Task: estimate the r2SCAN+rVV10 result for Al2HgSeTe3 [P1] (remark: doubtful: it includes the strain energy of another functional's geometry).
Answer: ΔHf -0.5 eV/atom

Q: What does DFT-HSE06 give for K2Mg2SbBi [P4mm]?
A: The ΔHf is -0.6 eV/atom.

Task: estimate the DFT-PBEsol result for chalcopyrite BeSiAs2 [I-42d].
Answer: ΔHf -0.2 eV/atom

Q: What does DFT-HSE06 give for ScSi2 [Cmcm]?
A: The ΔHf is -0.5 eV/atom.